Computed values

According to LAK + Boltzmann transport with a constant mean free path, CaRu2P2 (I4/mmm) (after r2SCAN structural relaxation) (remark: the same calculation in r2SCAN missed its lab check) has an ordinary Hall coefficient R_0 at 295 K in a weak field parallel to a (negative for electron-like carriers) of 2.36 ×10⁻¹⁰ m³/C, an initial slope dρ_H/dB of the ordinary Hall resistivity at 295 K for B ∥ c (negative if electron-like) of -3.57 ×10⁻¹⁰ m³/C and a direction-averaged ordinary low-field Hall coefficient R_H at 295 K (negative for electrons) of 0.386 ×10⁻¹⁰ m³/C.
At the rev-vdW-DF2 level, the surface step Si3H8* + I* ⟶ SiH3SiH2SiH2* + HI* on tetragonal MoSi2(112) terminated by Si shows a Si-H separation at the saddle point for the dissociating bond of 2.00 Å, a transition-state H–I distance for the bond being formed of 1.92 Å, a ν‡ (magnitude of the imaginary frequency, fixed slab) of 724 1/cm, a q_Bader(ads) at the TS of -0.18 e and a change in forward activation energy on including zero-point energy of -0.12 eV.
At the ωB97M-V//ωB97X-D3(BJ) level, the gas-phase dissociation BMe2(OEt)⁺ → BMe2 + OEt⁺ (rearranged) (remark: not checked against measurements) shows an energy change on dissociation at 0 K of 2.65 eV.
At the r2SCAN+rVV10//rev-vdW-DF2 level, the elementary step Al(Me-amd)(C2H5)* → Al(C2H5)* + Me-amd* on the Al/Sc-terminated Al3Sc (111) facet (Me-amd: N,N'-dimethylacetamidinate) (remark: the same calculation in rev-vdW-DF2 missed its lab check; DFT didn't follow the whole path) shows an activation energy (E_a) relative to the adsorbed reactant state of 0.39 eV.
At the transition-state theory on rev-vdW-DF2//r2SCAN+rVV10 level, tetrakis(dimethylamido)hafnium adsorbed on a full inhibitor layer of HCOOH (bound by HCOOH + NH2* → CHO2* + NH3; 4.3 per nm²), less one molecule per cell, on amorphous Si3N4 with 4.3×10¹⁴ cm⁻² NH2 and 4.3×10¹⁴ cm⁻² NH (1.16 nm² supercell, gas pressure 10 Pa) (remark: not checked against measurements; one patch of a glass that a learned potential made; the slab has a lower form; with estimated vibrations) shows a common logarithm of the fraction of sites occupied by the intact molecule at equilibrium at 250 °C, disregarding reactions of -10.0.
According to transition-state theory on r2SCAN+rVV10, the reaction O-H* + SiHCl3 → O-SiCl3* + H2 on a-SiO2 with a surface OH coverage of 4.1 per nm² (1.45 nm² supercell, gas pressure 10 Pa) (remark: this method missed its lab check on sticking probabilities; one patch of a glass that a learned potential made; the slab has a lower form; with estimated vibrations) has a log10 of the prefactor of the reaction from the adsorbed state in s⁻¹ at 250 °C of 10.3 and a log10 of the rate constant from the adsorbed state in s⁻¹ at 250 °C of -0.7.
According to r2SCAN meta-GGA, an O atom (bonded to 3 In; 3.84 Å from the defect) at interstitial H (charge +1; as a hydroxyl; nearest metals Ga at 2.6 Å, In at 2.8 Å, Ga at 2.9 Å, Zn at 3.0 Å and Zn at 3.4 Å) in amorphous InGaZnO4 of low density (4.75 g/cm³) (remark: not checked against measurements; a learned potential made the glass; without the cell's charged background, about 0.2 eV higher per unit of positive charge; with the core hole its sign may differ) has an O 1s BE shift (initial state only) vs. mean O BE of the defect-free film of -0.07 eV and an initial-state contribution to the O 1s binding energy shift, referenced to the same atom with no defect present of 0.24 eV.
According to transition-state theory on rev-vdW-DF2//r2SCAN+rVV10, the reaction Mo(PhEt)2 → C16H19Mo* + H* (by C-H scission; Mo(PhEt)2 = bis(ethylbenzene)molybdenum) at a full inhibitor layer of butanal (bound by butanal → C4H7O* + ½ H2; 5.9 per nm²), less one molecule per cell, on bare Mo(110) (1.54 nm² cell, gas at 10 Pa) (remark: not checked against measurements; assumes that the H is carried off; with estimated vibrations) has a log10 of the site-normalised net rate (s⁻¹) at 150 °C, parallel reactions not considered of -16.3, a log10 of the site-normalised net rate (s⁻¹) at 250 °C, parallel reactions not considered of -13.6 and a log10 of the site-normalised net rate (s⁻¹) at 350 °C, parallel reactions not considered of -11.8.
At the LAK on r2SCAN geometries level, an O atom (bonded to 3 In and 1 Zn at 1.93 to 2.24 Å) in amorphous InGaZnO_x (In/Ga/Zn molar ratio 3/1/1) (pristine, quenched model 2) (remark: such values missed their lab check; a learned potential made the glass) shows a ¹⁷O quadrupole coupling C_Q (eQV_zz/h) of 3.35 MHz.
At the r2SCAN meta-GGA level, Ti solute at the Σ5(310)[001] STGB in fcc Cu (Γ = 1/0.81 atoms/nm²) (remark: not checked against measurements) shows a ΔE_seg,FS from substitutional bulk Cu, solute in as-cleaved position, negative if bound of 0.28 eV.
At the RPBE on r2SCAN geometries level, interstitial gold (Au_{i}) diffusion in WSi2 (I4/mmm) (remark: not checked against measurements) shows a barrier to migration parallel to the (001) plane of 1.47 eV and an upper bound on the 3D migration barrier of 3.37 eV.
According to a collision-limit estimate on ωB97M(2)//PBE0-D3(BJ), the gas-phase reaction BH3(NCMe) → BH3 + MeCN (NCMe: acetonitrile) (remark: not checked against measurements) has a log₁₀ of the upper-bound high-pressure-limit rate coefficient in s⁻¹ at 200 °C of 8.1, a log₁₀ of the upper-bound high-pressure-limit rate coefficient in s⁻¹ at 300 °C of 9.6 and a log₁₀ of the upper-bound high-pressure-limit rate coefficient in s⁻¹ at 400 °C of 10.7.
At the optB88-vdW//r2SCAN+rVV10 level, the reaction [C8H17S]* + MoO2Cl2 → Cl* + [C8H17S]MoO2Cl at a full inhibitor layer of 1-octanethiol (bound by OctSH + OH* → C8H17S* + H2O; 4.5 per nm²), less one molecule per cell, on a-Al2O3 with a surface OH coverage of 7.2 per nm² (slab cell with a surface area of 1.11 nm²) (remark: not checked against measurements; from a constrained structure, not a true saddle; one patch of a glass that a learned potential made; the slab has a lower form; the true top may be higher) shows an apparent activation energy relative to the separated reactants of -0.40 eV and an activation barrier from the adsorbed state of 0.41 eV.
At the HSE06 hybrid DFT level, an oxygen–silicon divacancy (V_{O}–V_{Si}) in sinoite (Si2N2O) (charge -1, spin 1/2, about C1 symmetry, nucleus: O with 2 Si at 1.61 to 1.63 Å, 2.79 Å from the atom with the most spin) shows an isotropic ¹⁷O hyperfine constant A_iso of 3.10 MHz, an anisotropic ¹⁷O hyperfine coupling constant b (A∥ = a + 2b) of -0.26 MHz, a quadrupolar coupling constant χ of oxygen-17 of -5.45 MHz, a η of 0.08 and a local spin population from Voronoi analysis of -0.001 electrons.
According to r2SCAN ΔSCF on r2SCAN+rVV10 geometries, a Ga atom (bonded to 3 C, and to O of the surface) of intact adsorbed GaEt3 on (111)-oriented TiN with O on every N site of the next growth layer and H attached to one of every three such O atoms (coverage = 1.08/nm2) (remark: not checked against measurements; an idealized termination; the hole is probably overscreened in this small cell) has a core-level Ga 2p3/2 binding-energy shift (relative to Ga bonded to 3 C in gaseous GaEt3, after adding the adsorbate-free surface's work function) of -2.63 eV and a final-state (screening) part of the Ga 2p3/2 shift (relative to Ga bonded to 3 C in gaseous GaEt3, after adding the adsorbate-free surface's work function) of -1.51 eV.
According to r2SCAN meta-GGA, interstitial nickel (Ni_{i}) in 4H-SiC (P63mc) (net spin moment: 1 μB for charge +1, 0 μB for charge 0) has a ΔQ (+1/0) of 1.20 amu^½ Å and a ΔR_max between charge states +1 and 0 of 0.13 Å.
According to HSE06 on r2SCAN+rVV10 geometries, polar orthorhombic (Pca21) HfO2 with Ca on 3.12% of the cation sites and compensating vacancies on 1.56% of the O sites ((001) film at -3% biaxial strain, one quasi-random Hf31CaO63 cell, uniform polarization reversal through the tetragonal structure) (remark: not checked against measurements) has a polarization switching barrier of 65.8 meV per formula unit.
According to r2SCAN+rVV10//rev-vdW-DF2, solid Al(OtBu)3(C2H7N) (C2H7N has SMILES CNC) (hypothetical molecular solid isotypic with the gallium analogue, ordered approximant of a disordered crystal, P21/c, Z(primitive) = 4) (remark: the same calculation in rev-vdW-DF2 missed its lab check on differences between like compounds) has a sublimation energy excluding zero-point and thermal contributions of 121.3 kJ/mol and an approximate solid-to-gas enthalpy change at 298 K (static energy change − 2RT) of 116.3 kJ/mol.
At the rev-vdW-DF2//r2SCAN+rVV10 level, the reaction Ni(PF3)2* + 2 Cl* → Ni vacancy + NiCl2(PF3)2(g) at a top Ni atom (originally bonded to 5 Cl) on NiCl2(10-14) (A = 1.44 nm² per surface cell) (remark: not checked against measurements; another spin state is close in energy) shows a desorption energy of the etching product of 1.08 eV.
At the ωB97X-D3(BJ) level, gaseous TaF3 (name: tantalum trifluoride) shows a distance from central Ta to ligand F of 1.845 Å and a F–Ta–F interatomic angle of 120 degrees.
At the r2SCAN on r2SCAN+rVV10 geometries level, a Cl atom (in Cl4Ta; bonded to Ta, and to Hf of the surface) of the adsorbed product of the step O-H* + TaCl5 → O-TaCl4* + HCl on surface-hydroxylated m-HfO2(001) (7.6 OH_br/nm²) (coverage = 0.95/nm2) (remark: the product may have lower forms) shows a net Bader charge of the chlorine atom in the ground state of -0.63 e, a final-state Bader charge of Cl, including the core-hole charge of 0.03 e and a core-hole-induced increase in the adsorbate's Bader electron count (overestimates CT) of 0.20.
At the rev-vdW-DF2 level, CH2C(C)C(CHC)CHCHCC adsorbed on Ru(10-11) (remark: this method missed its lab check) shows an E_f (vs. CH4(g), H2(g)) of 9.01 eV.
According to HSE06-D3(BJ)//r2SCAN+rVV10 with a ωB97M-V cluster correction, the etch step (*Si)2(*SiBr)SiBr + Br(g) → (*Si)(*SiBr)SiBr2 + *Si• (Br• breaking the Si-Si back bond) on Si(100) 2×1 with both atoms of every dimer bearing one Br (A = 1.18 nm² per surface cell) (remark: not checked against measurements; without the halogen atom's spin-orbit coupling) has a ΔE_ads before reaction (negative if bound) of -0.25 eV.
At the r2SCAN + Landauer transport level, the Σ11 (77-1)/(-5-57)[1-10] asymmetric tilt grain boundary in fcc Rh (remark: this method missed its lab check) shows a RA product of 0.372 fΩ m², an average electron reflection coefficient, incident from the (77-1) grain of 46.7 %, an average electron reflection coefficient, incident from the (-5-57) grain of 45.0 % and a Landauer conductance per unit area of 1.232 ×10¹⁵ S/m².